Computed values

MoAlO4 (space group Cmmm)
functional: PBEsol+DMFT
largest long-lived d-shell local moment in the paramagnetic state: 0.177 μ_B
largest instantaneous d-shell magnetic moment: 1.585 μ_B
QP mass enhancement: 1.164

Ti5Re3 (space group Pmm2)
functional: HSE
enthalpy of formation: -0.28 eV per atom